Calculated properties

With transition-state theory on ωB97M-V//r2SCAN+rVV10, we obtain for methoxytrimethylsilane adsorbed on methylated a-SiO₂ (SiOCH model) with 2.8 Si-CH₃ and 1.4 OH per nm² (surface cell area 1.45 nm²) (remark: not checked against measurements; one patch of a glass that a learned potential made; the slab may have a lower form) a Arrhenius activation energy of molecular desorption (250 °C) of 0.80 eV, a log10 of the rate constant of molecular desorption in s⁻¹ (150 °C) of 8.6, a log10 of the rate constant of molecular desorption in s⁻¹ (250 °C) of 10.5, a log10 of the rate constant of molecular desorption in s⁻¹ (350 °C) of 11.7 and a log10 of the rate constant of molecular desorption in s⁻¹ (450 °C) of 12.5. With transition-state theory on rev-vdW-DF2//r2SCAN+rVV10, we obtain for (cyclopentadienyl)trimethoxohafnium adsorbed on a full inhibitor layer of bis(dimethylamino)dimethylsilane (bound by SiMe2(NMe2)2 → SiC4H12N* + C2H6N*; 1.3 per nm²), less one molecule per cell, on bare W(110) surface (surface cell area 1.48 nm²) (remark: not checked against measurements; with estimated vibrations) a Arrhenius activation energy of molecular desorption (250 °C) of 2.45 eV, a log10 of the rate constant of molecular desorption in s⁻¹ (150 °C) of -4.8, a log10 of the rate constant of molecular desorption in s⁻¹ (250 °C) of 0.8 and a log10 of the rate constant of molecular desorption in s⁻¹ (350 °C) of 4.5. With transition-state theory on r2SCAN+rVV10, we obtain for TiCl4 adsorbed on a full inhibitor layer of aniline (bound by aniline → C6H6N* + ½ H2; 1.9 per nm²), less one molecule per cell, on bare Ru(0001) (1.57 nm² cell) (remark: not checked against measurements; with estimated vibrations) a Arrhenius activation energy of molecular desorption (250 °C) of 3.37 eV, a log10 of the prefactor of molecular desorption in s⁻¹ (250 °C) of 17.5, a log10 of the rate constant of molecular desorption in s⁻¹ (150 °C) of -22.6, a log10 of the rate constant of molecular desorption in s⁻¹ (250 °C) of -14.9 and a log10 of the rate constant of molecular desorption in s⁻¹ (350 °C) of -9.7. With transition-state theory on optB88-vdW//r2SCAN+rVV10, we obtain for HfCl4 adsorbed on a full inhibitor layer of 1,2,4-triazole (bound by triazole + NH2* → C2H2N3* + NH3; 3.4 per nm²) on a-Si₃N₄ surface bearing 4.3 NH₂ groups and 4.3 NH groups per nm² (surface cell area 1.16 nm²) (remark: not checked against measurements; one patch of a glass that a learned potential made; the slab has a lower form; with estimated vibrations) a Arrhenius activation energy of molecular desorption (250 °C) of 1.53 eV, a log10 of the rate constant of molecular desorption in s⁻¹ (150 °C) of -0.1, a log10 of the rate constant of molecular desorption in s⁻¹ (250 °C) of 3.4 and a log10 of the rate constant of molecular desorption in s⁻¹ (350 °C) of 5.7. With transition-state theory on r2SCAN+rVV10, we obtain for MoO2Cl2 adsorbed on a full inhibitor layer of tris(dimethylamino)(methyl)silane (bound by SiMe(NMe2)3 + H* → SiC5H15N2* + C2H7N; 1.8 per nm²), less one molecule per cell, on a-Al₂O₃ with a surface OH coverage of 7.2 per nm² (surface cell area 1.11 nm²) (remark: not checked against measurements; one patch of a glass that a learned potential made; the slab has a lower form; with estimated vibrations) a Arrhenius activation energy of molecular desorption (400 °C) of 1.49 eV, a log10 of the prefactor of molecular desorption in s⁻¹ (400 °C) of 17.9, a log10 of the rate constant of molecular desorption in s⁻¹ (250 °C) of 3.5, a log10 of the rate constant of molecular desorption in s⁻¹ (400 °C) of 6.7 and a log10 of the rate constant of molecular desorption in s⁻¹ (550 °C) of 8.7.